amorphous In-Ga-O with In:Ga = 1:5, Ga atom (bonded to 4 O; 2.24 Å from the defect) at an O vacancy (charge +2; the missing O was bonded to 3 Ga; nearest metals Ga at 1.4 Å, Ga at 2.2 Å, Ga at 2.4 Å, Ga at 3.4 Å and Ga at 3.5 Å)
functional: HSE06 on r²SCAN geometries
remark: such values missed their lab check; a learned potential made the glass; the structure isn't a minimum in HSE06; includes a lasting rearrangement of the glass
NQCC C_Q for Ga-71: 22.2 MHz

amorphous Ga-Zn-O with Ga:Zn = 2:1, Ga atom (bonded to 4 O at 1.86 to 1.91 Å), defect-free, quenched sample 6
functional: HSE06 on r²SCAN geometries
remark: such values missed their lab check; a learned potential made the glass
NQCC C_Q for Ga-71: -19.5 MHz

amorphous Ga-Zn-O with Ga:Zn = 5:1, Ga atom (bonded to 4 O; to 5 O without the defect; 2.04 Å from the defect) at an O vacancy holding two H (charge +2; as one H on metal and a hydroxyl; the missing O was bonded to 3 Ga; nearest metals Ga at 1.9 Å, Ga at 2.0 Å, Ga at 2.1 Å, Zn at 3.0 Å and Ga at 3.1 Å)
functional: DFT-r2SCAN
remark: such values missed their lab check; a learned potential made the glass
NQCC C_Q for Ga-71: -21.6 MHz
asymmetry parameter of the nuclear quadrupole interaction: 0.54

amorphous In-Ga-O with In:Ga = 1:2, Ga atom (bonded to 4 O at 1.85 to 1.88 Å) (the higher in coupling of 2 such), defect-free, quenched sample 3
functional: DFT-r2SCAN
remark: such values missed their lab check; a learned potential made the glass
NQCC C_Q for Ga-71: 16.7 MHz
asymmetry parameter of the nuclear quadrupole interaction: 0.41

non-crystalline In–Ga–Zn oxide with [In]:[Ga]:[Zn] = 3:2:1, Ga atom (bonded to 4 O at 1.85 to 1.88 Å), defect-free, quenched sample 6
functional: DFT-r2SCAN
remark: such values missed their lab check; a learned potential made the glass
NQCC C_Q for Ga-71: 11.0 MHz
asymmetry parameter of the nuclear quadrupole interaction: 0.85

amorphous Ga2O3, Ga atom (bonded to 5 O at 1.87 to 2.02 Å), defect-free, quenched sample 5
functional: HSE06 on r²SCAN geometries
remark: such values missed their lab check; a learned potential made the glass
NQCC C_Q for Ga-71: 11.7 MHz